Computed values

Q: What does DFT-PBEsol give for intermetallic Fe$_2$CoNi$_3$ (100) (#65) (3.5 Å thick layer)?
A: The total magnetic moment per atom is 1.60 μB per atom.

Q: What does HSEsol give for intermetallic PdNi$_4$Cu$_4$ (#139)?
A: The total magnetic moment per atom is 0.30 μB per atom.

Task: estimate the HSEsol result for the (100) surface of FePt4Ni3 (I4/mmm) (9.5 Å film).
Answer: total magnetic moment per atom 1.07 μB per atom

Task: estimate the DFT-PBEsol result for MnVCo4Sn6 (Immm).
Answer: total magnetic moment per atom 0.45 μB per atom

Task: estimate the HISS result for intermetallic CoPtCu$_2$ (110) (#99) (7.5 Å thick layer).
Answer: total magnetic moment per atom 0.63 μB per atom

Q: What does DFT-r2SCAN give for the (100) facet of potassium copper vanadium sulfide (K$_2$CuVS$_4$) (#70) (6.7 Å thick layer)?
A: The total magnetic moment per atom is 0.10 μB per atom.

Task: estimate the MS1 result for beta-U$_2$N$_3$ (0001) (17.0 Å thick layer).
Answer: total magnetic moment per atom 0.60 μB per atom

Q: What does DFT-PBEsol give for intermetallic CoNiAl$_6$ (11-20) (#160) (6.9 Å thick layer)?
A: The total magnetic moment per atom is 0.19 μB per atom.